DFT results

Crystal & Space group & Case & Method & Surface energy [J/m²] \\
\hline
rhombohedral perovskite lanthanum aluminate & - & (01-18) face & r2SCAN+rVV10 & 1.87 \\
rubidium silver niobium selenide (Rb2AgNbSe4) & Fddd, No. 70 & (0 1 1) face & r2SCAN+rVV10 & 0.22 \\